crystal  space group  case  theory  remark  result
nickel monoaluminide  Pm-3m  free-standing 1.29 nm thick (100) film, 9 atomic layers, Al-terminated on both sides, ordered Cl adlayer of 6.1 atoms/nm² on the top surface, T = 300 K, transport along [010], projected onto atomic spheres  r²SCAN  -  share of the ballistic conductance (layer 6 from the top, Ni) 19.3 %; share of the ballistic conductance (layer 7 from the top, Al) 1.9 %; share of the ballistic conductance (layer 8 from the top, Ni) 20.9 %; share of the ballistic conductance (layer 9 from the top, Al) 3.4 %
one Pd atom on defect-free freestanding single-layer 1H-MoSe2  -  adsorption geometry, 81-atom sheet under periodic boundary conditions  r²SCAN+rVV10  -  highest filled level relative to the vacuum (on the atom's side) -5.43 eV; lowest empty level relative to the vacuum (on the atom's side) -3.90 eV
(001) SnF4 surface  -  reaction Sn* + F* + Ga(NMe2)3(g) → Sn(NMe2)* + GaF(NMe2)2(g) at a top Sn atom (originally bonded to 6 F), 1.65 nm² surface cell  HSE06-D3(BJ)//r²SCAN+rVV10  not checked against measurements  reaction energy of the ligand's uptake -0.74 eV
a free-standing (010) film of 6 cation layers cut from monoclinic (P21/c) ZrO2  -  with 1 × (O replaced by 2 F) on each face per 27 Å² cell  r²SCAN+rVV10  not checked against measurements; the k-mesh can miss a band edge  ionisation energy (mean of both faces) 8.34 eV; electron affinity (mean of both faces) 3.95 eV; computed band gap (counting any surface states) 4.39 eV
substrate-free 1L 2H-WS2 with one P adatom  -  -  HSE06  the same atoms are lower as another defect; not checked against measurements  binding energy of the free neutral atom to the sheet (positive if bound) 0.24 eV
clean NiSi(010) (Pnma setting, b the shortest axis)  -  surface Si atom (bonded to 4 Ni and Si, and to C of the adsorbate; 0.1 Å above the adsorbate-free surface's top heavy atom) beside reacted CF2 (split into CF (on Ni and Si) and F (on Si)), surface concentration Γ = 0.89 nm⁻²  r²SCAN ΔSCF on r²SCAN+rVV10 geometries  its lab check passed, but had no case like this; the thin slab distorts; the surface is metastable, as it has a lower form; other products may be lower  core-level Si 2p3/2 binding energy (from the Fermi level, calibrated to one measured line) 99.20 eV; core-level Si 2p3/2 binding-energy shift (relative to the substrate's own line) -0.36 eV; initial-state part of the Si 2p3/2 shift (relative to the substrate's own line) -0.40 eV; final-state (screening) part of the Si 2p3/2 shift (relative to the substrate's own line) 0.04 eV
D022 HfAl3  I4/mmm  crystal structure from r2SCAN  LAK + Boltzmann transport with a constant mean free path  the same calculation in r2SCAN missed its lab check  apparent carrier density from the size of the mean Hall coefficient at 295 K 2.63 ×10²² cm⁻³; Hall mobility at 295 K per nm of mean free path 1.56 cm²/(V s)
the reaction PtCl2* + H* → PtCl* + HCl* on Si-terminated PtSi(011) (axes b < a < c)  -  -  RPBE//rev-vdW-DF2  the saddle is only one stage's, and another may be higher; DFT didn't follow the whole path  activation barrier from the separately adsorbed reactants 1.58 eV
the gas-phase dissociative ionization e⁻ + MoCp2(OH)2 → MoCp(OH)2⁺ + Cp + 2 e⁻  -  -  ωB97M-V//ωB97X-D3(BJ)  not checked against measurements; a ground state's spin is unsure  thermochemical threshold energy at 0 K 8.55 eV
gas-phase reaction Al(CH3CH2CH2CH2)(CH3)2 → Al(C2H4)(CH3)2 + C2H5  -  -  RPBE//PBE0-D3(BJ)  not checked against measurements  reaction enthalpy at 298 K 248.6 kJ/mol
isolated slab of 9 cation layers cleaved from bulk Fm-3m fluorite CeO2 parallel to (110)  -  pristine surface  r²SCAN+rVV10  not checked against measurements  surface energy (mean of both faces) 1.44 J/m2; energy relative to the bulk cubic (fluorite, Fm-3m) phase 415.0 meV per cation; magnitude of the difference between its faces' vacuum levels 0.00 eV
amorphous InGaZnO4 (cooled at 270 K/ps)  -  In atom (neighbours O at 2.06, 2.09, 2.11, 2.20 and 2.35 Å; nearest metal Ga at 2.92 Å; 2.33 Å from the defect) at an O vacancy (charge +1; the missing O was bonded to 2 In and 1 Ga; nearest metals Ga at 1.3 Å, In at 2.3 Å, In at 3.0 Å, Zn at 3.1 Å and Zn at 3.6 Å)  r²SCAN  a learned potential made the glass; it may ionize in a larger cell; this form is never the stable one in HSE06  net s spin on the atom (in its PAW sphere) 0.012 electrons; net p spin on the atom (in its PAW sphere) 0.009 electrons; net d spin on the atom (in its PAW sphere) 0.004 electrons
amorphous In-Ga oxide (In:Ga = 2:1)  -  O atom (bonded to 2 In and 1 Ga; 2.53 Å from the defect) at an O vacancy holding one H (charge -1; as H on metal; the missing O was bonded to 3 In and 1 Ga; nearest metals In at 1.7 Å, Ga at 2.2 Å, In at 2.2 Å, Ga at 2.5 Å and Ga at 3.5 Å)  LAK on r²SCAN geometries  such values missed their lab check; a learned potential made the glass; metals trap two of the electrons, and in HSE06 such forms are almost never as stable as charge +1  quadrupole coupling C_Q of ¹⁷O 5.22 MHz
L12 Al3Lu  Pm-3m  -  r²SCAN + SOC  not checked against measurements  product ρλ of resistivity and mean free path (constant mean free path) 13.3 ×10⁻¹⁶ Ω m²
gaseous N2O⁺  -  doublet, cation of: nitrous oxide  ωB97X-D3(BJ)  -  zero-point energy 0.252 eV
FeSi-type RuSi  P213  interstitial Ta  HSE06  the guest may have taken a host atom's site; this charge state isn't settled  distance from the Ta atom to its nearest neighbour, Ru (charge +3) 2.48 Å; distance from the Ta atom to its nearest neighbour, Ru (charge +1) 2.47 Å; distance from the Ta atom to its nearest neighbour, Si (charge -1) 2.48 Å
amorphous organosilicate dielectric (SiCOH) containing one -CH3 group per silicon atom (simulated as Si22C22O33H66)  -  reaction Si-CH3 + HF → Si-F + CH4 of one molecule with one Si-CH3 bond, for one 1.85 Å Si–C bond selected for low product energy, attacked Si coordinated by 3 O and 1 C, leaving C by 3 H and 1 Si, at 110°, 110° and 113° to the breaking bond  transition-state theory on r²SCAN+rVV10  not checked against measurements; the glass is a bond-switching model; no tunnelling or back reaction  log10 of the prefactor in s⁻¹ (including the zero-point term, 25 °C) 13.7; log10 of the rate constant in s⁻¹ (once the molecule is beside the bond, 400 °C) -1.0; log10 of the rate per bond in s⁻¹ (in equilibrium with the gas at 1 bar, 400 °C) -5.7; log10 of the prefactor in s⁻¹ (including the zero-point term, 400 °C) 12.8; log10 of the rate constant in s⁻¹ (once the molecule is beside the bond, 900 °C) 4.6; log10 of the rate per bond in s⁻¹ (in equilibrium with the gas at 1 bar, 900 °C) -0.9
amorphous In-Ga-Zn oxide (In:Ga:Zn = 1:3:6)  -  Zn atom (bonded to 4 O; 3.28 Å from the defect) at an O vacancy (charge 0; the missing O was bonded to 1 Ga and 3 Zn; nearest metals Ga at 1.6 Å, Zn at 1.6 Å, Zn at 1.9 Å, Zn at 2.5 Å and Zn at 3.3 Å)  r²SCAN  such values missed their lab check; a learned potential made the glass  quadrupole coupling C_Q of ⁶⁷Zn -13.9 MHz; field-gradient asymmetry η 0.62
c-boron arsenide  -  Zn interstitial defect (Zn_i), defect charge of +2  r²SCAN  -  on-site force constant of Zn (in any direction) 10.4 eV/Å²
α-cristobalite SiO2(101) with 4.9 NH2 per nm²  -  band of the C-H stretch of CH3 bonded to N (the lower in wavenumber of 2 such; one mode per cell) at the reacting site after the step N-H* + Hf(NEtMe)4 → N-Hf(NEtMe)3* + HNEtMe, 1.6 nm² cell  r²SCAN+rVV10  not checked against measurements; one of several forms of this termination; the product may have lower forms  infrared intensity (per cell, field normal to the surface) 46 km/mol
amorphous indium zinc oxide with an atomic In:Zn ratio of 1:5  -  O atom (bonded to 1 In and 3 Zn; 3.06 Å from the defect) at interstitial H (charge +1; as a hydroxyl; nearest metals Zn at 2.4 Å, Zn at 2.4 Å, Zn at 2.6 Å, Zn at 2.7 Å and Zn at 2.7 Å)  LAK on r²SCAN geometries  such values missed their lab check; a learned potential made the glass  quadrupole coupling C_Q of ¹⁷O 1.70 MHz
Ga vacancy with added H near the interface of amorphous SiO2 on amorphous InGaZnO4  -  2.6 angstroms inside the InGaZnO4 (amorphous) from interface 1  HSE06  one site in one model; includes a wider rearrangement of the stack; not checked against measurements  binding energy (positive if bound) relative to interstitial H 6.0 Å into the amorphous InGaZnO4 (Fermi level at mid-gap of amorphous InGaZnO4) 0.69 eV; binding energy (positive if bound) relative to interstitial H 6.0 Å into the amorphous InGaZnO4 (Fermi level at the CBM of amorphous InGaZnO4) 0.87 eV
the gas-phase dissociative electron attachment e⁻ + WF5(OH) → WF5 + OH⁻  -  -  PBE0-D3(BJ)//ωB97X-D3(BJ)  not checked against measurements  thermochemical threshold energy at 0 K 2.48 eV
monoclinic hafnium oxide  -  As substitutional on Hf (As_Hf), spin magnetic moments of 0 and 1 μB in charge states -3 and -4, respectively  HSE06  one charge is never the lowest (negative U); the same atoms are lower as another defect; a lower electronic state was found; it has rearranged away from the named sites; one vibration describes it poorly; from an extrapolated curve; such barriers missed their lab check, and real ones can be far lower  Marcus capture barrier (electron capture at charge -3) 0.75 eV
the gas-phase reaction ZrBr2 → ZrBr + Br  -  -  ωB97M(2)//PBE0-D3(BJ)  not checked against measurements; a ground state's spin is unsure; spin-orbit coupling is treated only roughly  bond dissociation enthalpy at 298 K 463.6 kJ/mol
clean (001)-oriented C54 TiSi2 surface  -  O atom (bonded to Ru, and to Si and Ti of the surface; one of 2 alike) of intact adsorbed RuO4, surface concentration Γ = 0.64 nm⁻²  PBEsol ΔSCF on r²SCAN+rVV10 geometries  not checked against measurements; the thin slab distorts; the surface is metastable, as it has a lower form; partly dissociated, with a bond stretched by over 18%; at best metastable, as a reacted form is lower; a bond of the surface opens  core-level O 1s binding-energy shift (relative to O bonded to Ru in gaseous RuO4, after adding the adsorbate-free surface's work function) -5.04 eV
wurtzite GaN with La on 16.7% of the cation sites  -  (0001) film at -1% biaxial strain, one quasi-random Ga40La8N48 cell, uniform polarization reversal through the layered hexagonal structure  r²SCAN  not checked against measurements  switching barrier 448.8 meV per formula unit; energy of the reversed state relative to the start, with the dopants left in place 10.5 meV per formula unit; spontaneous polarization (half the charge switched along c) 123.7 μC/cm²
zinc-blende Ge0.5Si0.5  -  H interstitial defect (H_i), ordered cell, defect charge -1  HSE06  from a small supercell, whose images affect the defect strongly  distance from H to Si (the nearest Si) 1.62 Å; stretching force constant between H and Si (the nearest Si) 4.9 eV/Å²; distance from H to Si (the 2nd to 4th nearest Si) 2.52 Å; stretching force constant between H and Si (the 2nd to 4th nearest Si) -0.5 eV/Å²; distance from H to Ge (the 3 nearest Ge) 2.69 Å; stretching force constant between H and Ge (the 3 nearest Ge) 1.0 eV/Å²
gas-phase reaction Nb((CH3)3CN)(N(CH3)2)3 → Nb((CH3)3CN)(CH3NCH2)(N(CH3)2) + HN(CH3)2  -  -  PBE0-D3(BJ)  the same calculation in ωB97M-V missed its lab check on main-group barriers; the saddle lies below the separated products  activation enthalpy at 298 K (one step) 134.1 kJ/mol; activation entropy at 298 K and 1 bar (one step) -19 J/(mol K)
Ni2Al3  P-3m1  off-center H on Al's site, the 2d Al site  RPBE  not checked against measurements  formation energy relative to that of H's most stable site (extreme Ni-rich limit, where a native defect costs no energy) 1.64 eV; formation energy relative to that of H's most stable site (extreme Al-rich limit, where a native defect costs no energy) 2.24 eV; formation energy relative to that of H's most stable site (chemical potentials midway between their two extremes) 1.94 eV
gaseous IrOI2  -  name: diiodooxoiridium  ωB97X-D3(BJ)  -  zero-point energy 0.117 eV
hydroxylated wurtzite ZnO(0001), with 5.6 bridging OH per nm²  -  surface Zn atom (bonded to 4 O, and to O of the adsorbate; 1.1 Å below the adsorbate-free surface's top heavy atom) beside the adsorbed product of the step OH* + CF3COOH → O2CCF3* + H2O, coverage 0.92 per nm²  r²SCAN on r²SCAN+rVV10 geometries  the slab has an unscreened polarization field; the product may have lower forms  Bader charge of Zn (ground state) 1.34 e; Bader charge of Zn (with the core hole, counting its charge) 1.92 e